First-principles data

| compound | space group | system | theory | remark | result |
|---|---|---|---|---|---|
| silicon | - | Sn-H pair (Sn_Si–H_i), charge -1, C3v symmetry, local vibrational mode: the highest of 2, mainly a stretch of Si-H | r2SCAN | rough, as the stretch pulls hard on its neighbours | harmonic wavenumber ν̃ 1389 cm^-1; harmonic vibrational frequency (64-site supercell, single k-point) 1388 cm^-1; harmonic LVM frequency ω after D-for-H substitution at the defect 994 cm^-1 |
| amorphous SiO2 with 4.1 OH per nm² | - | band of the C-H stretch of CH3 bonded to N (the higher in wavenumber of 2 such; 3 modes per cell) at the reacting site after the step O-H* + SiMe2(NMe2)2 → O-SiMe(NMe2)2* + CH4, 1.5 nm² cell | r²SCAN+rVV10 | such values missed their lab check in r2SCAN+rVV10; one small patch, and a learned potential made the glass; the product may have lower forms | intensity-weighted mean harmonic frequency 3042 cm^-1; anharmonic frequency (Morse estimate) 2910 cm^-1; harmonic frequency with H replaced by D 2244 cm^-1 |
| fluorinated monoclinic HfO2(-111), with 18.3 F per nm² | - | band of the antisymmetric Hf-F stretch of F bonded to three Hf (mixed with the Hf-F stretch of F bonded to two Hf; 3 modes per cell), 1.3 nm² per periodic cell | PBEsol | such values missed their lab check in r2SCAN+rVV10 | intensity-weighted mean harmonic frequency 513 cm^-1 |
| α-alumina | - | C-F pair (C_Al–F_O), charge 0, C1 symmetry, local vibrational mode: the 2nd highest of 2 | HSE06 at r²SCAN's lattice | its lab check passed, but had no case like this; may lie within the host's longitudinal optical band | harmonic wavenumber ν̃ 920 cm^-1 |
| β-Si3N4(0001) with 6.0 NH2 and 6.0 NH per nm² | - | band of the C-H stretch of CH3 bonded to N (the 2nd highest in wavenumber of 3 such; 3 modes per cell) at the reacting site after the step N-H* + SiMe2(NMe2)2 → N-SiMe(NMe2)2* + CH4, 1.5 nm² cell | r²SCAN+rVV10 | such values missed their lab check in r2SCAN+rVV10; the product may have lower forms | intensity-weighted mean harmonic frequency 2976 cm^-1; anharmonic frequency (Morse estimate) 2846 cm^-1; harmonic frequency with H replaced by D 2195 cm^-1 |
| 4H-silicon carbide | P63mc | C-N pair (C_i–N_i), 4H polytype, charge -1, C1 symmetry, local vibrational mode: the highest of 7, shared by the defect's N and C | HSE06 at r²SCAN's lattice | - | harmonic wavenumber ν̃ 1334 cm^-1 |